Simulation summary

Crystal  Case  Method  Remark  Result
beta-Ga2O3  interstitial carbon atom, charge +1, spin 1/2, about C1 symmetry, nucleus: Ga with 6 O at 1.93 to 2.08 Å, 3.2 Å from the atom with the most spin  DD-PBE0 on HSE06 geometries  this charge is never the stable one; the isotropic part lacks core polarization  isotropic hyperfine parameter a(⁶⁹Ga) 133 MHz; dipolar hyperfine coupling T(⁶⁹Ga) (A∥ = A_iso + 2T) 4.73 MHz
reaction SiH2Cl2* → SiH2Cl* + Cl* on Si-terminated Mo3Si(110) precovered with 8.9 Cl per nm²  1.35 nm² of surface per periodic cell  harmonic transition-state theory on optB88-vdW//rev-vdW-DF2  the same calculation in rev-vdW-DF2 missed its lab check on clean surfaces' barriers; the layer rearranges into a higher form than its reference, and a lower one may exist; DFT didn't follow the whole path  log10 of the reverse rate coefficient in s⁻¹ per surface site at 300 °C, for unit coverages of the reacting species 4.4; log10 γ (reaction probability per gas-phase collision with the surface, no blocking by the layer, 300 °C) -29.2
hexafluoroacetylacetone (enol) adsorbed on bare monoclinic HfO2(001)  coverage 0.95 per nm², reacted: split into C5HO2F6 (on Hf and O) and H (on O), 1 O-H bond opened  r²SCAN+rVV10  not checked against measurements; the surface is metastable, as it has a lower form; other products may be lower  energy of reactive adsorption from the gas phase, negative for exothermic adsorption -4.32 eV
amorphous In-Zn oxide (In:Zn = 5:1)  O atom (bonded to 2 In and 2 Zn at 1.91 to 2.22 Å), defect-free, quenched sample 6  r²SCAN with semicore states  such values missed their lab check; a learned potential made the glass  ¹⁷O NMR quadrupolar coupling parameter C_Q -2.27 MHz